r²SCAN gives Tb3Cr3Te4 [P4mm] a density of 7.65 g/cm³, an energy above competing phases of 389 meV/atom and a states at Fermi level of 0.41 per eV per atom.

r²SCAN gives V3Ir [Fm-3m] a density of 10.71 g/cm³, a cohesive energy of 5.76 eV/atom and a states at Fermi level of 0.69 per eV per atom.

r2SCAN+rVV10 gives In2SnO2 [P-3] a density of 7.14 g/cm³, an energy above competing phases of 70 meV/atom, a cohesive energy of 4.09 eV/atom and a states at Fermi level of 0.15 per eV per atom.

r2SCAN+rVV10 gives ZnSnS [Pmm2] (NM calculation) a density of 5.48 g/cm³, a cohesive energy of 3.26 eV/atom and a states at Fermi level of 0.191 per eV per atom.

r²SCAN gives SrSnC [Cmcm] a density of 4.82 g/cm³, an energy above competing phases of 11 meV/atom, a cohesive energy of 4.74 eV/atom and a states at Fermi level of 0.25 per eV per atom.

r2SCAN+rVV10 gives Pd5As3 [P4/ncc] a density of 9.98 g/cm³, an energy above competing phases of 123 meV/atom, a cohesive energy of 4.19 eV/atom and a states at Fermi level of 0.43 per eV per atom.

r²SCAN predicts that SrMg3In [P6_3/mmc] has a density of 2.95 g/cm³, an energy above competing phases of 178 meV/atom, a cohesive energy of 1.94 eV/atom and a states at Fermi level of 0.65 per eV per atom.

r2SCAN+rVV10 gives C6Te2F12 [P21/c] a density of 3.37 g/cm³, an energy above competing phases of 325 meV/atom and a cohesive energy of 4.42 eV/atom.